C7H5O2Cl (P-1) | r2SCAN with spin–orbit coupling | valence-band spin splitting 0.00 meV | spin-splitting coefficient α_VB 0.00 eV Å | conduction-band spin splitting Δ_c 0.00 meV | coefficient α of the linear-in-k spin splitting in the conduction band 0.00 eV Å
Rb2LiCoH6 (P-3m1) | r2SCAN with spin–orbit coupling | valence-band spin splitting 0.00 meV | spin-splitting coefficient α_VB 0.00 eV Å | conduction-band spin splitting Δ_c 0.00 meV | coefficient α of the linear-in-k spin splitting in the conduction band 0.00 eV Å
Bi2Te2S (P21/m) | r2SCAN with spin–orbit coupling | valence-band spin splitting 0.00 meV | spin-splitting coefficient α_VB 0.00 eV Å | conduction-band spin splitting Δ_c 0.00 meV | coefficient α of the linear-in-k spin splitting in the conduction band 0.00 eV Å
Ra3(AsO4)2 (R-3m) | r2SCAN with spin–orbit coupling | valence-band spin splitting 0.00 meV | spin-splitting coefficient α_VB 0.00 eV Å | conduction-band spin splitting Δ_c 0.00 meV | coefficient α of the linear-in-k spin splitting in the conduction band 0.00 eV Å
T-YNbO4 | r2SCAN with spin–orbit coupling | valence-band spin splitting 0.00 meV | spin-splitting coefficient α_VB 0.00 eV Å | conduction-band spin splitting Δ_c 0.00 meV | coefficient α of the linear-in-k spin splitting in the conduction band 0.00 eV Å
PbSn2I6 (R-3m) | r2SCAN with spin–orbit coupling | valence-band spin splitting 0.00 meV | spin-splitting coefficient α_VB 0.00 eV Å | conduction-band spin splitting Δ_c 0.00 meV | coefficient α of the linear-in-k spin splitting in the conduction band 0.00 eV Å
Sr2AcPaP4 (P2/m) | r2SCAN with spin–orbit coupling | valence-band spin splitting 0.00 meV | spin-splitting coefficient α_VB 0.00 eV Å | conduction-band spin splitting Δ_c 0.00 meV | coefficient α of the linear-in-k spin splitting in the conduction band 0.00 eV Å
MgZrNi2Bi2 (I-42d) | r2SCAN with spin–orbit coupling | valence-band spin splitting 36 meV | spin-splitting coefficient α_VB 0.57 eV Å | conduction-band spin splitting Δ_c 12 meV
beta-BaZr(PO4)2 | r2SCAN with spin–orbit coupling | valence-band spin splitting 0.00 meV | spin-splitting coefficient α_VB 0.00 eV Å | conduction-band spin splitting Δ_c 0.00 meV | coefficient α of the linear-in-k spin splitting in the conduction band 0.00 eV Å
M-Nb2O5 | r2SCAN with spin–orbit coupling | valence-band spin splitting 0.00 meV | spin-splitting coefficient α_VB 0.00 eV Å | conduction-band spin splitting Δ_c 0.00 meV | coefficient α of the linear-in-k spin splitting in the conduction band 0.00 eV Å
CH7N7O4 (P-1) | r2SCAN with spin–orbit coupling | valence-band spin splitting 0.00 meV | spin-splitting coefficient α_VB 0.00 eV Å | conduction-band spin splitting Δ_c 0.00 meV | coefficient α of the linear-in-k spin splitting in the conduction band 0.00 eV Å
Ba8Bi4O17 (Cm) | r2SCAN with spin–orbit coupling | valence-band spin splitting 0.00 meV | conduction-band spin splitting Δ_c 7 meV | coefficient α of the linear-in-k spin splitting in the conduction band 0.10 eV Å